Simulation summary

tetragonal VFePdPt [I-4m2] by r2SCAN => electronic density of states N(E_F) with SO coupling 0.67 per eV per atom
monoclinic BaBi2 [C2/m] by r2SCAN+rVV10 => ρλ figure of merit along the worst transport axis 99.8 ×10⁻¹⁶ Ω m²
monoclinic NaPbAuS2 [P2/c] by r2SCAN+rVV10 => number of electrons in occupied 6s states per Pb atom 2.0, band center ε_6s − E_VBM of occupied Pb states -7.29 eV, number of electrons in occupied 6p states per Pb atom 1.5, number of electrons in occupied 5d states per Au atom 9.5, band center ε_5d − E_VBM of occupied Au states -3.94 eV, number of electrons in occupied 3p states per S atom 4.8
tetragonal La6PdZn [I4/mmm] by r2SCAN => total magnetic moment per atom 0.00 μB per atom